DFT results

Q: What does r2SCAN+rVV10 give for the Cu3NbTe3Se(11-20) surface (R3m) (outermost layer a half-occupied layer of Cu2Te2, subsurface CuNbTeSe)?
A: The mean in-plane tensile surface stress is 0.1 N/m.

Task: estimate the r2SCAN+rVV10 with HSE06 band edges result for a S-for-Se substitution (SSe) in AgScP2Se6 (P-31c) (in the growth that favours it most) (remark: further charges may be stable).
Answer: E_f(q = 0, E_F = E_VBM) 0.04 eV

Task: estimate the r²SCAN result for diffusion of interstitial Cr in wurtzite GaN (triply positive, unpaired electrons: 3) (remark: this method missed its lab check).
Answer: barrier height for (0 0 1) in-plane migration 2.17 eV

Task: estimate the r2SCAN+rVV10 with HSE06 band edges result for Te vacancy in Te4O9 (R-3) (site 18f at 0.02 0.28 0.58, in equilibrium with the phases into which the crystal would decompose) (remark: further charges may be stable).
Answer: E_f(q = +4, E_F = E_VBM) 2.68 eV, E_f(q = +3, E_F = E_VBM) 2.38 eV, E_f(q = +2, E_F = E_VBM) 2.86 eV, E_f(q = +1, E_F = E_VBM) 3.99 eV, E_f(q = 0, E_F = E_VBM) 5.19 eV and E_f(q = -1, E_F = E_VBM) 7.48 eV

Task: estimate the r²SCAN result for an As–P defect pair (AsSi–PC) in 4H-SiC (P63mc) (remark: As_Si–P_C(+2) can rearrange into a lower defect).
Answer: metastable (+2/+1) double donor level above the valence band 2.09 eV

Q: What does r2SCAN+rVV10 with HSE06 band edges give for S vacancy in MgCd3S4 (P-43m) (in the growth that favours it most)?
A: The E_f(q = +2, E_F = E_VBM) is -1.01 eV, the E_f(q = +1, E_F = E_VBM) is 0.74 eV, the E_f(q = 0, E_F = E_VBM) is 1.57 eV, the E_f(q = -1, E_F = E_VBM) is 4.59 eV and the E_f(q = -2, E_F = E_VBM) is 7.83 eV.

Q: What does r2SCAN+rVV10 with HSE06 band edges give for a N-for-Se substitution (NSe) in Tl3BSe3 (P21/m) (site 4f at 0.25 0.58 0.17, in the growth that favours it most)?
A: The formation energy for E_F in the middle of the band gap is 3.71 eV.

Q: What does r2SCAN+rVV10 give for the RbHgSbSe3(001) surface (P21/c) (outermost layer Hg, subsurface Se, from the bulk band edges)?
A: The valence band maximum below the vacuum level is 4.54 eV.

Q: What does r2SCAN+rVV10 give for IrICl2 (P-1)?
A: The single-layer ionisation potential is 5.85 eV, the monolayer electron affinity χ is 3.96 eV, the monolayer thickness t (top to bottom atomic plane) is 2.96 angstrom, the bulk interlayer spacing is 6.02 angstrom and the shortest distance between atoms in adjacent layers is 3.75 angstrom.

Task: estimate the r²SCAN result for Ba2YAg5S6 (C2/m).
Answer: enthalpy of formation -1.24 eV/atom

Q: What does DD-RSH-CAM give for interstitial Ca in Ca3TeO6 (P21/c) (remark: further charges may be stable)?
A: The (+2/0) transition level above the valence band is 5.16 eV and the (+2/0) transition level below the conduction band is 2.12 eV.

Q: What does r2SCAN with HSE06 band edges give for F on O's site in KZr(HPO4)(PO4) (P2/c) (site 4g at 0.25 0.29 0.21)?
A: The (+1/-1) transition level above the valence band is 4.65 eV and the (+1/-1) transition level below the conduction band is 1.52 eV.